Simulation summary

compound & case & method & remark & transition level above valence band of 4H-SiC (+1/0) [eV] & transition level above valence band of 4H-SiC (0/-1) [eV] \\
\hline
unsaturated bond on a Si atom bonded to three C atoms, close to the interface of SiO$_2$ on the polar faces of 4H-SiC, model 3 & distance from interface 1 0.7 Å, within 4H-SiC, (0001) Si-face in contact with SiO$_2$ & TASK & one site in one model; the same calculation in HSE06 failed its lab check & 1.19 & 2.63 \\